Computed values

According to HSE06, F6NaRh (R-3) has a net magnetic moment of 0.25 μB/atom.
At the PBEsol level, Co<sub>4</sub>Ni (Immm) (+1% biaxial strain in the (100) plane) shows a net magnetic moment of 1.42 μB/atom.
At the OFR2 level, Cr2PdTe6 (P-31m) shows a net magnetic moment of 0.58 μB/atom.
According to HISS, CoAg<sub>7</sub> (I4/mmm) has a net magnetic moment of 0.00 μB/atom.
At the LDA level, Sr<sub>2</sub>CoPd<sub>3</sub>Ge<sub>4</sub> (P-4m2) shows a net magnetic moment of 0.07 μB/atom.
At the PBEsol level, WMn2B4 (Immm) shows a net magnetic moment of 0.48 μB/atom.
At the PBEsol level, Co<sub>2</sub>Pt<sub>2</sub>Ni<sub>3</sub> (R-3m) (-3.6% uniaxial strain along [1-100], other dimensions held) shows a net magnetic moment of 0.84 μB/atom.
At the r2SCAN+SOC level, CrRuIr<sub>2</sub> (P4/mmm) (on the lattice of NbRuIr2) (remark: doubtful) shows a net magnetic moment of 0.23 μB/atom.
According to LDA, FeSn (P6/mmm) has a net magnetic moment of 0.70 μB/atom.
At the r²SCAN level, TiTaMn<sub>4</sub> (F-43m) (remark: doubtful) shows a net magnetic moment of 0.90 μB/atom.
According to HSEsol, Ag<sub>3</sub>CrH<sub>6</sub> (C2/m) has a net magnetic moment of 0.30 μB/atom.
At the r2SCAN+SOC level, Hf4MnFe3 (P4/mmm) (at 8 GPa) shows a net magnetic moment of 0.04 μB/atom.